Simulation summary

According to r2SCAN+rVV10, Na2CoSnO4 (C2/m, #12) ((001) in-plane biaxial strain of -1%) has a CBM effective mass of 0.59 m0.
According to GGA-PBE, ordered Mg0.25Zn0.75O (Pmm2, #25) (+1.6% strain along [100], no Poisson relaxation) has a CBM effective mass of 0.20 m0.
According to GGA-PBE, cubic perovskite MgSnO3 has a CBM effective mass of 0.23 m0.
At the LAK level, Ta2O5 (Cm) shows a CBM effective mass of 2.55 m0.
According to GGA-PBEsol, Hf2ZrO6 (I4/mmm, #139) has a CBM effective mass of 0.90 m0.
According to DFT-LDA, Li5SbO5 (C2/m, #12) has a CBM effective mass of 0.56 m0.
According to GGA-PBE, a 2D sheet of ordered Hf0.5Zr0.5Se2 (uniaxial Δa/a_0 = +3%, with a the shortest lattice vector) has a CBM effective mass of 0.31 m0.
At the DFT-LDA level, monoclinic GaAlO3 (applied [001]–[010] shear of +4.5%) shows a CBM effective mass of 0.34 m0.
According to DFT-LDA, GeBi3SbTe7 (P3m1, #156) ((0001) in-plane biaxial strain of -3%) (remark: doubtful: the gap is so narrow that the bands may be inverted) has a CBM effective mass of 0.15 m0.
According to GGA-PBEsol, a sheet of SnSe (remark: doubtful) has a CBM effective mass of 0.13 m0.
According to AM05, Na2GeO3 (Cmc21, #36) (under 10 GPa pressure) has a CBM effective mass of 0.44 m0.
At the PBE+D3 level, Ge3Si3N8 (Imm2) (+3% biaxial strain in the (001) plane) shows a CBM effective mass of 0.39 m0.